1. ZnHfO3 (R3c), +4.5% shear strain between [11-20] and [0001]: DFT-PBEsol calculated smallest direct gap 3.514 eV
2. WCu (R-3m): DFT-PBE volume 14 Å³ per atom